Calculated properties

DFT-r2SCAN predicts that an O atom (bonded to 1 Ga and 3 Zn; 3.74 Å from the defect) at interstitial H (charge -1; as a hydroxyl; nearest metals Zn at 2.4 Å, Zn at 2.5 Å, Zn at 2.5 Å, Zn at 2.6 Å and Ga at 2.8 Å) in a-GaZnO (Ga:Zn = 1:5) (remark: not checked against measurements; a learned potential made the glass; metals trap two of the electrons, and in HSE06 such forms are almost never as stable as charge +1; includes a lasting rearrangement of the glass; without the cell's charged background, about 0.2 eV higher per unit of positive charge; with the core hole its sign may differ) has an initial-state ΔBE(O 1s) vs. the O mean in the defect-free film of 0.35 eV and an initial-state ΔBE(O 1s) vs. the same atom without the defect of 0.01 eV.

DFT-r2SCAN predicts that an O atom (bonded to 2 In and 2 Zn; 3.90 Å from the defect) at interstitial H (charge +1; as a hydroxyl; nearest metals Zn at 2.5 Å, Zn at 2.5 Å, In at 2.6 Å, Zn at 2.9 Å and Zn at 2.9 Å) in amorphous In-Zn oxide (In:Zn = 1:1) (remark: not checked against measurements; a learned potential made the glass; without the cell's charged background, about 0.2 eV higher per unit of positive charge; with the core hole its sign may differ) has an initial-state ΔBE(O 1s) vs. the O mean in the defect-free film of 0.39 eV and an initial-state ΔBE(O 1s) vs. the same atom without the defect of 0.00 eV.

DFT-r2SCAN gives an O atom (bonded to 2 In and 3 Zn; 3.71 Å from the defect) at an O vacancy holding two H (charge +2; as one H on metal and a hydroxyl; the missing O was bonded to 2 In and 2 Zn; nearest metals Zn at 1.8 Å, In at 2.4 Å, In at 2.4 Å, Zn at 2.8 Å and Zn at 3.6 Å) in a-InZnO (In:Zn = 1:5) (remark: not checked against measurements; a learned potential made the glass; without the cell's charged background, about 0.2 eV higher per unit of positive charge; with the core hole its sign may differ) an initial-state ΔBE(O 1s) vs. the O mean in the defect-free film of 0.45 eV and an initial-state ΔBE(O 1s) vs. the same atom without the defect of 0.42 eV.

DFT-r2SCAN predicts that an O atom (of a hydroxyl; neighbours Ga at 1.91 Å (which has 5 O), Ga at 1.95 Å (5 O); H at 0.980 Å; 0.98 Å from the defect) at interstitial H (charge -1; as a hydroxyl; nearest metals Ga at 2.4 Å, Ga at 2.6 Å, Zn at 2.7 Å, Ga at 2.8 Å and In at 3.0 Å) in amorphous mixed oxide of indium, gallium and zinc in the atomic proportions 1:4:1 (remark: not checked against measurements; a learned potential made the glass; it may ionize in a larger cell; metals trap two of the electrons, and in HSE06 such forms are almost never as stable as charge +1; without the cell's charged background, about 0.2 eV higher per unit of positive charge; with the core hole its sign may differ) has an initial-state ΔBE(O 1s) vs. the O mean in the defect-free film of 1.01 eV and an initial-state ΔBE(O 1s) vs. the same atom without the defect of 0.67 eV.

DFT-r2SCAN predicts that an O atom (bonded to 2 Ga and 1 Zn; 3.00 Å from the defect) at an O vacancy (charge 0; the missing O was bonded to 2 Ga and 1 Zn; nearest metals Ga at 1.6 Å, Zn at 1.7 Å, Ga at 2.8 Å, Zn at 3.0 Å and Ga at 3.2 Å) in a-GaZnO (Ga:Zn = 1:1) (remark: not checked against measurements; a learned potential made the glass; with the core hole its sign may differ) has an initial-state ΔBE(O 1s) vs. the O mean in the defect-free film of -0.30 eV and an initial-state ΔBE(O 1s) vs. the same atom without the defect of -0.22 eV.

DFT-r2SCAN predicts that an O atom (bonded to 3 In; to 4 In without the defect; 3.71 Å from the defect) at an O vacancy (charge +2; the missing O was bonded to 4 In; nearest metals In at 2.2 Å, In at 2.2 Å, In at 2.4 Å, In at 2.4 Å and In at 3.0 Å) in a-InZnO (In:Zn = 5:1) (remark: not checked against measurements; a learned potential made the glass; without the cell's charged background, about 0.2 eV higher per unit of positive charge; with the core hole its sign may differ) has an initial-state ΔBE(O 1s) vs. the O mean in the defect-free film of 0.11 eV and an initial-state ΔBE(O 1s) vs. the same atom without the defect of 0.00 eV.

DFT-r2SCAN predicts that an O atom (bonded to 1 In and 2 Zn; 3.79 Å from the defect) at interstitial H (charge -1; as a hydroxyl; nearest metals Zn at 2.5 Å, Zn at 2.6 Å, In at 2.7 Å, In at 2.8 Å and In at 2.9 Å) in a-InZnO (In:Zn = 2:1) (remark: not checked against measurements; a learned potential made the glass; metals trap two of the electrons, and in HSE06 such forms are almost never as stable as charge +1; includes a lasting rearrangement of the glass; without the cell's charged background, about 0.2 eV higher per unit of positive charge; with the core hole its sign may differ) has an initial-state ΔBE(O 1s) vs. the O mean in the defect-free film of -0.31 eV and an initial-state ΔBE(O 1s) vs. the same atom without the defect of 0.05 eV.

DFT-r2SCAN gives an O atom (bonded to 1 In and 2 Ga; 3.72 Å from the defect) at interstitial H (charge -1; as a hydroxyl; nearest metals Ga at 2.4 Å, Ga at 2.6 Å, Ga at 2.6 Å, In at 2.7 Å and In at 3.4 Å) in a-InGaO (In:Ga = 1:1) (remark: not checked against measurements; a learned potential made the glass; metals trap two of the electrons, and in HSE06 such forms are almost never as stable as charge +1; without the cell's charged background, about 0.2 eV higher per unit of positive charge; with the core hole its sign may differ) an initial-state ΔBE(O 1s) vs. the O mean in the defect-free film of -0.02 eV and an initial-state ΔBE(O 1s) vs. the same atom without the defect of 0.15 eV.

DFT-r2SCAN predicts that an O atom (bonded to 2 In and 1 Ga; 3.02 Å from the defect) at an O vacancy with one H 4.1 Å away (charge -1; as H on metal; the missing O was bonded to 1 In and 2 Ga; the metals nearest to the vacant site are In at 1.6 Å, In at 1.6 Å, In at 2.9 Å, In at 3.2 Å and Ga at 3.5 Å) in a-InGaO (In:Ga = 2:1) (remark: not checked against measurements; a learned potential made the glass; metals trap two of the electrons, and in HSE06 such forms are almost never as stable as charge +1; without the cell's charged background, about 0.2 eV higher per unit of positive charge; with the core hole its sign may differ) has an initial-state ΔBE(O 1s) vs. the O mean in the defect-free film of -0.21 eV and an initial-state ΔBE(O 1s) vs. the same atom without the defect of -0.22 eV.

DFT-r2SCAN gives an O atom (bonded to 1 In and 3 Zn; 3.14 Å from the defect) at an O vacancy (charge 0; the missing O was bonded to 1 In and 3 Zn; nearest metals In at 1.8 Å, Zn at 1.9 Å, Zn at 2.1 Å, Zn at 2.7 Å and Zn at 3.7 Å) in amorphous mixed oxide of indium, gallium and zinc in the atomic proportions 5:1:6 (remark: not checked against measurements; a learned potential made the glass; with the core hole its sign may differ) an initial-state ΔBE(O 1s) vs. the O mean in the defect-free film of 0.10 eV and an initial-state ΔBE(O 1s) vs. the same atom without the defect of 0.17 eV.

DFT-r2SCAN gives an O atom (bonded to 4 Zn; 3.43 Å from the defect) at an O vacancy with one H 2.9 Å away (charge -1; as H on metal; the missing O was bonded to 1 Ga and 3 Zn; the metals nearest to the vacant site are Zn at 1.7 Å, Ga at 1.7 Å, Zn at 1.7 Å, Zn at 2.6 Å and Zn at 2.9 Å) in amorphous mixed oxide of indium, gallium and zinc in the atomic proportions 1:3:6 (remark: not checked against measurements; a learned potential made the glass; metals trap two of the electrons, and in HSE06 such forms are almost never as stable as charge +1; without the cell's charged background, about 0.2 eV higher per unit of positive charge; with the core hole its sign may differ) an initial-state ΔBE(O 1s) vs. the O mean in the defect-free film of 0.00 eV and an initial-state ΔBE(O 1s) vs. the same atom without the defect of -0.02 eV.

DFT-r2SCAN gives an O atom (bonded to 3 Ga; 2.74 Å from the defect) at an O vacancy (charge +2; the missing O was bonded to 3 Ga; nearest metals Ga at 2.1 Å, Ga at 2.2 Å, Ga at 3.0 Å, Ga at 3.1 Å and Ga at 3.3 Å) in amorphous Ga2O3 (remark: not checked against measurements; a learned potential made the glass; without the cell's charged background, about 0.2 eV higher per unit of positive charge; with the core hole its sign may differ) an initial-state ΔBE(O 1s) vs. the O mean in the defect-free film of 0.62 eV and an initial-state ΔBE(O 1s) vs. the same atom without the defect of 0.16 eV.